Relaxed structures from a DFT study of a free-standing (111) film of 5 cation layers cut from monoclinic (P21/c) ZrO2; with 4 H2O taken up on each face per 49 Å² cell

They can include metastable forms, forms that only their symmetry keeps from distorting, and reference structures, such as a clean host or a free molecule. Many lattices were held, and may come from another functional. Learned potentials proposed many of the starting structures, and made any amorphous part.

A film (16 H, 48 O and 20 Zr atoms), relaxed in r2SCAN+rVV10:
84
Lattice="7.3283 0 0 -3.1496 6.743 0 0 0 30.5" pbc="T T F"
H 3.97 0.222 6.996
H 4.278 1.732 7.033
O 4.691 0.859 7.123
H 3.444 4.877 7.076
H 0.881 2.819 7.203
O 1.716 2.309 7.323
H 2.449 2.966 7.273
H -1.505 3.675 7.502
O 3.857 4.162 7.573
H -1.794 5.894 7.625
O -0.62 3.489 7.863
O -1.107 6.205 8.226
H -0.485 1.969 8.274
O 1.659 5.4 8.713
O -0.315 1.097 8.755
O 3.57 2.056 9.225
Zr 1.742 1.175 9.437
Zr 5.08 0.574 9.48
Zr 3.228 4.188 9.624
Zr -0.16 4.651 9.564
O 1.293 3.191 10.045
O 5.228 4.306 10.186
O 0.036 6.595 10.446
O 3.067 5.992 10.692
O 5.533 1.658 11.199
O 1.122 0.989 11.435
O 3.278 3.417 11.684
O -0.135 4.379 11.833
Zr 5.275 3.427 12.181
Zr 1.394 2.959 12.314
Zr 6.558 0.238 12.454
Zr -0.49 6.493 12.539
O -2.384 5.544 12.905
O 1.505 6.542 13.061
O -0.473 2.201 13.31
O 2.407 1.507 13.562
O 1.818 3.966 14.051
O 4.698 3.277 14.263
O -0.422 5.656 14.521
O 3.462 6.686 14.701
Zr -2.335 5.239 15.131
Zr 1.568 5.713 15.076
Zr 2.836 2.531 15.305
Zr 6.259 2.062 15.361
O 4.367 1.089 15.74
O 0.924 2.114 15.915
O 3.132 4.491 16.171
O -1.308 3.814 16.375
O -1.919 6.261 16.882
O 0.974 5.576 17.128
O 6.317 1.263 17.388
O 2.881 2.223 17.538
Zr 0.989 1.276 17.897
Zr 4.42 0.789 17.985
Zr -0.892 4.805 18.126
Zr 2.559 4.344 18.256
O 0.644 3.391 18.599
O 4.563 4.314 18.747
O 2.529 0.022 19.008
O 2.34 6.13 19.206
O 4.701 1.737 19.785
O 0.476 1.183 19.995
O 2.588 3.547 20.266
O -0.781 4.562 20.399
Zr 4.623 3.557 20.815
Zr 0.685 3.1 20.876
Zr 5.911 0.424 20.952
Zr -1.228 6.581 21.011
O 4.272 5.728 21.213
O 6.189 2.342 21.716
O 0.857 6.578 21.71
O 1.774 1.599 22.162
H 1.012 5.837 22.341
H 2.569 1.956 22.6
O 0.961 4.171 22.721
O 3.947 3.475 22.783
H 3.173 4.047 22.884
O -1.297 5.444 23.121
H -2.027 4.783 23.166
H -0.459 4.903 23.17
O 6.261 0.271 23.333
H 6.197 1.236 23.441
H 7.188 0.05 23.504
H 1.191 3.627 23.479
